- gas-phase reaction MoO2Br2 + SiF(OH)(OSiH3)2 → MoO2(OSiF(OSiH3)2)Br + HBr, second reactant: a molecular model of a silanol beside a fluoride; surface modeled: silica: transition-state theory with Eckart tunneling on PW6B95-D3(BJ)//ωB97X-D3(BJ) (remark: not checked against measurements) log10 rate constant (cm3 molecule-1 s-1, 100 °C, high-P limit) -22.4, log10 rate constant (cm3 molecule-1 s-1, 200 °C, high-P limit) -21.4, log10 rate constant (cm3 molecule-1 s-1, 300 °C, high-P limit) -20.6, log10 rate constant (cm3 molecule-1 s-1, 400 °C, high-P limit) -20.1
- gas-phase addition Ta((CH3)3CN)(N(CH3)2)3 + SiH4 → TaH(SiH3NC(CH3)3)(N(CH3)2)3: transition-state theory with Eckart tunneling on ωB97M-V//ωB97X-D3(BJ) (remark: not checked against measurements; may be far slower at low pressure) log10 rate constant (cm3 molecule-1 s-1, 100 °C, high-P limit) -21.1, log10 rate constant (cm3 molecule-1 s-1, 200 °C, high-P limit) -19.6, log10 rate constant (cm3 molecule-1 s-1, 300 °C, high-P limit) -18.6, log10 rate constant (cm3 molecule-1 s-1, 400 °C, high-P limit) -17.9
- the gas-phase abstraction SiH3N(CH3)2 + NH2 → SiH2N(CH3)2 + NH3: transition-state theory with Eckart tunneling on ωB97M-V//ωB97X-D3(BJ) log10 rate constant (cm3 molecule-1 s-1, 100 °C, high-P limit) -15.1, log10 rate constant (cm3 molecule-1 s-1, 200 °C, high-P limit) -14.6, log10 rate constant (cm3 molecule-1 s-1, 300 °C, high-P limit) -14.3, log10 rate constant (cm3 molecule-1 s-1, 400 °C, high-P limit) -14.1
- gas-phase reaction Al(CH3)3 + SiH3OH → Al(OSiH3)(CH3)2 + CH4, second reactant: a molecular model of a lone silanol, in its smallest model; surface modeled: silica: transition-state theory with Eckart tunneling on r²SCAN-D4//ωB97X-D3(BJ) (remark: not checked against measurements; overstated, as the saddle lies below the reactants) log10 rate constant (cm3 molecule-1 s-1, 100 °C, high-P limit) -9.6, log10 rate constant (cm3 molecule-1 s-1, 200 °C, high-P limit) -10.3, log10 rate constant (cm3 molecule-1 s-1, 300 °C, high-P limit) -10.9, log10 rate constant (cm3 molecule-1 s-1, 400 °C, high-P limit) -11.4
- SiCl<sub>4</sub> + (CH<sub>3</sub>)<sub>3</sub>CNH<sub>2</sub> → SiCl<sub>3</sub>NHC(CH<sub>3</sub>)<sub>3</sub> + HCl (gas-phase protonolysis): transition-state theory with Eckart tunneling on ωB97M-V//ωB97X-D3(BJ) (remark: this method missed its lab check on rates) log10 rate constant (cm3 molecule-1 s-1, 100 °C, high-P limit) -22.6, log10 rate constant (cm3 molecule-1 s-1, 200 °C, high-P limit) -21.0, log10 rate constant (cm3 molecule-1 s-1, 300 °C, high-P limit) -20.0, log10 rate constant (cm3 molecule-1 s-1, 400 °C, high-P limit) -19.3
- gas-phase ligand-exchange reaction SiCl(CH<sub>3</sub>)<sub>3</sub> + BH<sub>3</sub> → SiHCl(CH<sub>3</sub>)<sub>2</sub> + BH<sub>2</sub>CH<sub>3</sub>: transition-state theory with Eckart tunneling on PBE0-D3(BJ)//ωB97X-D3(BJ) (remark: not checked against measurements) log10 rate constant (cm3 molecule-1 s-1, 100 °C, high-P limit) -18.5, log10 rate constant (cm3 molecule-1 s-1, 200 °C, high-P limit) -17.6, log10 rate constant (cm3 molecule-1 s-1, 300 °C, high-P limit) -16.9, log10 rate constant (cm3 molecule-1 s-1, 400 °C, high-P limit) -16.4
- gas-phase insertion reaction of SiH<sub>2</sub> with ZrF<sub>4</sub> giving Zr(SiH<sub>2</sub>F)F<sub>3</sub>: transition-state theory with Eckart tunneling on PW6B95-D3(BJ)//ωB97X-D3(BJ) (remark: the same calculation in ωB97M-V missed its lab check on rates; in ωB97M-V at 300 °C it's limited by collisions, so only an upper bound; overstated, as the saddle lies below the reactants; may be far slower at low pressure) log10 rate constant (cm3 molecule-1 s-1, 100 °C, high-P limit) -9.4, log10 rate constant (cm3 molecule-1 s-1, 200 °C, high-P limit) -9.3, log10 rate constant (cm3 molecule-1 s-1, 300 °C, high-P limit) -9.3, log10 rate constant (cm3 molecule-1 s-1, 400 °C, high-P limit) -9.2
- gas-phase ligand exchange Ir(acac)(cod) + Si2H6 → IrH(cod) + CH3C(O)CHC(CH3)OSiH2SiH3, acac: acetylacetonate, cod: 1,5-cyclooctadiene: transition-state theory with Eckart tunneling on ωB97M-V//ωB97X-D3(BJ) (remark: not checked against measurements) log10 rate constant (cm3 molecule-1 s-1, 100 °C, high-P limit) -29.7, log10 rate constant (cm3 molecule-1 s-1, 200 °C, high-P limit) -25.0, log10 rate constant (cm3 molecule-1 s-1, 300 °C, high-P limit) -22.4, log10 rate constant (cm3 molecule-1 s-1, 400 °C, high-P limit) -21.2
- gas-phase ligand-exchange reaction SiHCl<sub>3</sub> + Al(CH<sub>3</sub>)<sub>3</sub> → SiCl<sub>3</sub>CH<sub>3</sub> + AlH(CH<sub>3</sub>)<sub>2</sub>: transition-state theory with Eckart tunneling on PBE0-D3(BJ)//ωB97X-D3(BJ) (remark: not checked against measurements) log10 rate constant (cm3 molecule-1 s-1, 100 °C, high-P limit) -25.1, log10 rate constant (cm3 molecule-1 s-1, 200 °C, high-P limit) -23.0, log10 rate constant (cm3 molecule-1 s-1, 300 °C, high-P limit) -21.6, log10 rate constant (cm3 molecule-1 s-1, 400 °C, high-P limit) -20.6
- the gas-phase protolysis BCl3 + NH3 → BCl2NH2 + HCl: transition-state theory with Eckart tunneling on ωB97M-V//ωB97X-D3(BJ) (remark: this method missed its lab check on rates) log10 rate constant (cm3 molecule-1 s-1, 100 °C, high-P limit) -15.8, log10 rate constant (cm3 molecule-1 s-1, 200 °C, high-P limit) -15.2, log10 rate constant (cm3 molecule-1 s-1, 300 °C, high-P limit) -14.8, log10 rate constant (cm3 molecule-1 s-1, 400 °C, high-P limit) -14.5
- the gas-phase ligand exchange MoO2Cl2 + Al(CH3)3 → MoO2(CH3)Cl + Al(CH3)2Cl: transition-state theory with Eckart tunneling on PBE0-D3(BJ)//ωB97X-D3(BJ) (remark: not checked against measurements; overstated, as the saddle lies below the reactants) log10 rate constant (cm3 molecule-1 s-1, 100 °C, high-P limit) -10.5, log10 rate constant (cm3 molecule-1 s-1, 200 °C, high-P limit) -11.5, log10 rate constant (cm3 molecule-1 s-1, 300 °C, high-P limit) -12.0, log10 rate constant (cm3 molecule-1 s-1, 400 °C, high-P limit) -12.4
- gas-phase reaction SiCl3(CH2CH2CH3) + Si(OH)(NH2)3 → Si(NH2)3(OSiCl2(CH2CH2CH3)) + HCl, second reactant: a molecular model of a silanol on nitride; surface modeled: silicon nitride: transition-state theory with Eckart tunneling on PW6B95-D3(BJ)//ωB97X-D3(BJ) (remark: not checked against measurements; part of the path wasn't followed, so the barrier may be higher) log10 rate constant (cm3 molecule-1 s-1, 100 °C, high-P limit) -21.7, log10 rate constant (cm3 molecule-1 s-1, 200 °C, high-P limit) -20.5, log10 rate constant (cm3 molecule-1 s-1, 300 °C, high-P limit) -19.8, log10 rate constant (cm3 molecule-1 s-1, 400 °C, high-P limit) -19.3